{"formula": "MgAl2H8", "case": "neutral vacancy on the Al sublattice in a sheet, calculated in a cell of 44 atoms", "xc": "PBE+D3(BJ)", "remark": "doubtful", "electron affinity χ [eV]": 4.5}
{"formula": "Sn4Si3Ge5", "sg": "No. 8", "xc": "DFT-PBEsol", "E_f [eV/atom]": 0.1}
{"formula": "Al3Sn", "sg": "No. 139", "case": "neutral vacancy on the Al sublattice (site 1 of 2), in the aluminum-rich limit, using a cell of 32 atoms", "xc": "DFT-PBE", "remark": "doubtful: it includes the strain energy of another functional's geometry", "defect formation enthalpy ΔHf [eV]": -0.4}
{"formula": "NbAlMo", "sg": "P3m1", "case": "(11-20) surface, 6.8 Å film", "xc": "r2SCAN+SOC", "remark": "doubtful: it includes the strain energy of another functional's geometry", "surface formation energy [J/m²]": 2.3}
{"formula": "TaZrN", "case": "(100) film, about 8 Å thick, with Hf for the outermost Zr", "xc": "DFT-PBE", "average DOS within approximately ±0.2 eV of the Fermi level [states/eV per atom]": 0.824}
{"formula": "ScAlInN3", "sg": "No. 9", "xc": "MACE-MPA-0 (machine-learned potential)", "bulk modulus B0 [GPa]": 128}
{"formula": "Sc2Pt3Si2", "sg": "No. 55", "case": "(010)-oriented surface, 4.4 Å thin film", "xc": "PET-MAD-S 1.6 (machine-learned potential)", "surface formation energy [J/m²]": 1.8}
{"formula": "WMoSe2Te2", "sg": "No. 187", "case": "Sb atom occupying a Se lattice site, x_Sb = 25%", "xc": "DFT-r2SCAN", "remark": "doubtful: the moment doesn't fit the electron count, so bands are partly filled on this k-mesh", "net spin magnetisation per cell [μB]": 0.819, "maximum atom-resolved spin moment [μB]": 0.534}
{"formula": "BiSb3Se3Te3", "sg": "No. 8", "case": "2D form, thickness 1 layer", "xc": "DFT-HSE06", "remark": "doubtful", "VBM depth below vacuum [eV]": 5.8}
{"formula": "MoSi4C5", "sg": "No. 156", "xc": "GFN1-xTB (tight binding)", "remark": "doubtful: the average over energy may be far from the value at the Fermi level itself, and can even change the other way", "average DOS within approximately ±0.4 eV of the Fermi level [states/eV per atom]": 0.311}
{"formula": "MoSeTe", "sg": "P-3m1", "case": "sheet, 3 layers", "xc": "DFT (LDA)", "me* [m_0]": 0.60}
{"formula": "TiTaN", "sg": "No. 65", "case": "(100)-oriented surface, 14.0 Å thin film", "xc": "DFT-PBE", "average nearest-neighbour interatomic distance [Å]": 2.085, "separation of the film's two opposite outermost atomic planes [Å]": 13.10, "shortest interatomic distance [Å]": 2.010}
{"formula": "Bi2O2Se", "sg": "No. 139", "case": "(101)-oriented surface, 7.4 Å thin film", "experiment": "Bi2O2Se (I4/mmm): ionisation energy = 5.1 eV (n-type, valence band level)", "xc": "PW91", "VBM depth below vacuum [eV]": 4.5}
{"formula": "ScLiSn", "sg": "No. 216", "case": "Zn atom occupying a Li lattice site, substituted fraction x = 1/8", "xc": "DFT-PBE", "substitutional energy [eV]": -0.2}
{"formula": "Ti2CuAl", "sg": "No. 65", "case": "neutral Ti antisite on the Al site, calculated in a cell of 32 atoms", "xc": "DFT-PBEsol", "average DOS within approximately ±0.4 eV of the Fermi level [states/eV per atom]": 1.006}
{"formula": "tetragonal LiInO2", "case": "(110)-oriented surface, 7.7 Å thin film", "xc": "TPSS", "electron affinity χ [eV]": 3.6}